crystal  symmetry  functional  ρ × λ (worst axis) [×10⁻¹⁶ Ω m²]
Hf3NPt  Cmcm  r²SCAN  22.5